| Crystal | Case | Method | Remark | IP [eV] |
|---|---|---|---|---|
| PtS2Se2Zr | S-site I (next to 1 Pt and 2 Zr) in a sheet, doped with 8.33% iodine | r2SCAN | doubtful | 5.77 |